Computed values

compound & space group & system & theory & maximum phase-matched d_eff at 1064 nm [pm/V] & phase-matched second-harmonic figure of merit d_eff²/n³ at a fundamental wavelength of 1064 nm [pm²/V²] & powder d_eff (λ = 1064 nm) [pm/V] & max. d_SHG (all polarizations parallel, λ = 1064 nm) [pm/V] \\
\hline
GaSbO₄ (gallium antimonate) & #113 & wavelength: 1064 & at 1064 nm, r2SCAN carried to HSE06's gap by Miller's rule & 0.37 & 0.018 & 0.31 & 0.43 \\
CdKCsSiS₄ & #82 & wavelength: 1064 & at 1064 nm, r2SCAN carried to HSE06's gap by Miller's rule & 0.00 & 0.00 & 8.56 & 11.70 \\
Pb₂CO₃F₂ & #8 & wavelength: 1064 & at 1064 nm, r2SCAN carried to HSE06's gap by Miller's rule & 2.17 & 0.77 & 1.86 & 3.46 \\
BiBO3 & R3m & wavelength: 1064 & at 1064 nm, r2SCAN carried to HSE06's gap by Miller's rule & 4.84 & 2.508 & 6.60 & 8.52 \\
MoKRb₂O₃F₃ & #146 & wavelength: 1064 & at 1064 nm, r2SCAN carried to HSE06's gap by Miller's rule & 0.32 & 0.028 & 0.86 & 1.49 \\
Pb₂PF₉ & #150 & wavelength: 1064 & at 1064 nm, r2SCAN carried to HSE06's gap by Miller's rule & 0.15 & 0.01 & 0.46 & 0.67 \\
chalcopyrite lithium aluminum telluride & - & wavelength: 1064 & at 1064 nm, r2SCAN carried to HSE06's gap by Miller's rule & 0.00 & 0.00 & 17.82 & 24.35 \\
YBiTa2O8 & P2 & wavelength: 1064 & at 1064 nm, r2SCAN carried to HSE06's gap by Miller's rule & 1.94 & 0.37 & 1.51 & 2.65 \\
WGaLaO₆ & #149 & wavelength: 1064 & at 1064 nm, r2SCAN carried to HSE06's gap by Miller's rule & 1.24 & 0.181 & 1.29 & 1.87 \\
Cd2B5O9At·H2O & P1 & wavelength: 1064 & at 1064 nm, r2SCAN carried to HSE06's gap by Miller's rule & 2.32 & 0.84 & 3.02 & 5.17 \\